Within r²SCAN+D3(BJ), monoclinic Y2H2SeS3 [Pm, monoclinic] (+0.75% [010] uniaxial strain) is found to have a mean atomic volume of 22.0 A^3/atom.

Within PBEsol, HfTaB4 [P6/mmm] is found to have a mean atomic volume of 9.4 A^3/atom.

Within r2SCAN, Ba2SrWO6 [C2/m] is found to have a mean atomic volume of 15.8 A^3/atom.

monoclinic ordered VI0.75Br1.25 [Cm, monoclinic] was studied in r²SCAN+rVV10 (remark: not the ground state), where its mean atomic volume equals 28.4 A^3/atom.